DFT results

Crystal; Space group; Case; Functional; Remark; Energy of substitution [eV]
Ti6TaSiC4; P-6m2, hexagonal; Nb_{Ta}, 1 in 4; r²SCAN; -; 0.0
AgInTe2 (silver indium ditelluride); I-42d, tetragonal; Sb_{In}, 1 in 10; r²SCAN+rVV10; -; 1.8
Cu4Sn3Bi; Pmm2, orthorhombic; Cd_{Bi}, 1 in 4; HSE06; -; -0.1
D022 vanadium trialuminide; -; Be_{Al} (site 2 of 2), 1 in 27; MS1; doubtful: it includes the strain energy of another functional's geometry; 0.6
HfTaV2Ge2; P4mm, tetragonal; Ti_{Hf}, 1 in 4; optPBE-vdW; -; 0.1
In3GaSe4; P-1; Cd substituting for In (site 3 of 3), 1 in 12; SCAN+rVV10; doubtful: it includes the strain energy of another functional's geometry; 0.8
Ta2Si (ditantalum silicide); I4/mcm, tetragonal; Cu_{Si}, 1 in 8; r²SCAN-L; doubtful: it includes the strain energy of another functional's geometry; 1.1
ZrSnPt3Se10; P3m1, trigonal; Bi_{Se} (site 7 of 10), 1 in 30; PET-MAD-S 1.6 (machine-learned potential); doubtful: it includes the strain energy of another functional's geometry; 0.4
stannite SnHgCu2Se4; I-42m, #121; rhenium substituting for tin, 1 out of 4; PBEsol; -; 2.4
VRuRhZn; F-43m, cubic; Mo_{V}, 1 in 8; LDA; doubtful: it includes the strain energy of another functional's geometry; 1.2
ZrNbV4; F-43m, cubic; Ti_{Zr}, 1 in 4; mBEEF; doubtful: the cell may not be fully relaxed; 0.0
TiNb3CN3; Pm-3m, cubic; Si_{C}, 1 in 4; r²SCAN; -; 4.3
gamma-silver sulfoiodide; -; Br_{I}, 1 in 9; r²SCAN; -; -0.3
GeSi5C5Sn; P3; Al substituting for Si (site 1 of 3), 1 in 15; HSE06; doubtful: it includes the strain energy of another functional's geometry; 1.3
Ba2Cu2Cd2S5; C2/m; Zn substituting for Cu, 1 in 6; PET-OMat-S (machine-learned potential); -; 0.1
AgZrPO5; C2/c, monoclinic; As_{P}, 1 in 4; SCAN+rVV10; doubtful: it includes the strain energy of another functional's geometry; 4.2